crystal	symmetry	case	theory	remark	result
InGaZnO4	P2/m	nitrogen in an interstitial position (N_i), cation-ordered structure, lowest-energy configuration for each charge state	HSE06	the supercell may bias an open shell's anisotropy; not checked against measurements	ΔE_f (q = 0) at a hydrostatic volume change ΔV/V_0 = -1.5% 201 meV; ΔE_f (q = 0) at a hydrostatic volume change ΔV/V_0 = +1.5% -194 meV; E_form(ε_biax = -2%) − E_form(ε_biax = 0), (001) plane, q = 0 61 meV; E_form(ε_biax = +2%) − E_form(ε_biax = 0), (001) plane, q = 0 -36 meV; strain-induced shift in formation energy for charge state q = 0, uniaxial stress along [100], ε = -1% 27 meV; strain-induced shift in formation energy for charge state q = 0, uniaxial stress along [100], ε = +1% -26 meV
L12 Al3Sc	-	tungsten on the aluminum site (W_Al)	PBEsol	not checked against measurements	change in defect formation energy at -1.5% volumetric strain under hydrostatic deformation 18 meV; change in defect formation energy at +1.5% volumetric strain under hydrostatic deformation -16 meV; ΔE_f at -2% biaxial strain in the (001) plane, lowest-energy defect orientation -62 meV; ΔE_f at +2% biaxial strain in the (001) plane, lowest-energy defect orientation -86 meV; formation enthalpy change with uniaxial loading along [100] to -1% strain, for the preferred defect orientation -13 meV; formation enthalpy change with uniaxial loading along [100] to +1% strain, for the preferred defect orientation -43 meV
α-Al2O3	-	nickel in an interstitial position (Ni_i), ground-state configuration in each charge state	HSE06	the supercell may bias an open shell's anisotropy; not checked against measurements	ΔE_f (q = +1, E_F = E_VBM) at a hydrostatic volume change ΔV/V_0 = -1.5% 257 meV; ΔE_f (q = +1, E_F = E_VBM) at a hydrostatic volume change ΔV/V_0 = +1.5% -248 meV; ΔE_form (-2% biaxial strain, (001) plane, q = +1, E_F at VBM) 413 meV; ΔE_form (+2% biaxial strain, (001) plane, q = +1, E_F at VBM) -182 meV; change in defect formation energy at -1% strain under uniaxial stress along [100] for charge state +1, most favorable orientation, Fermi level at the VBM 57 meV; change in defect formation energy at +1% strain under uniaxial stress along [100] for charge state +1, most favorable orientation, Fermi level at the VBM -57 meV
monoclinic ZrO2	P21/c	silicon on the zirconium site neighboring fluorine in an interstitial position (Si_Zr–F_i), ground-state configuration in each charge state	HSE06	not checked against measurements	ΔE_f (q = -1, E_F = E_VBM) at a hydrostatic volume change ΔV/V_0 = -1.5% 297 meV; ΔE_f (q = -1, E_F = E_VBM) at a hydrostatic volume change ΔV/V_0 = +1.5% -266 meV; ΔE_form (-2% biaxial strain, (001) plane, q = -1, E_F at VBM) 251 meV; ΔE_form (+2% biaxial strain, (001) plane, q = -1, E_F at VBM) -382 meV; change in defect formation energy at -1% strain under uniaxial stress along [100], charge state -1, Fermi level at the VBM 114 meV; change in defect formation energy at +1% strain under uniaxial stress along [100], charge state -1, Fermi level at the VBM -119 meV